Calculated properties

Within HSE06 hybrid DFT, AgGa₃ (P4/mmm) is found to have a C33 of 112.1 GPa, a C44 of 3.81 GPa, an isotropic Poisson ratio (VRH) of 0.415, a longitudinal sound speed in the polycrystalline material of 3.273 km/s, a transverse sound velocity vt of the polycrystalline aggregate of 1.244 km/s and a Debye temperature from elastic constants of 161.0 K.
Within GGA-PBEsol, YZrCu₂Ge₂ (P6̄m2) is found to have a C33 of 132.6 GPa, a C44 of 77.86 GPa, an isotropic Poisson ratio (VRH) of 0.248, a longitudinal sound speed in the polycrystalline material of 5.348 km/s, a transverse sound velocity vt of the polycrystalline aggregate of 3.098 km/s and a Debye temperature from elastic constants of 396.7 K.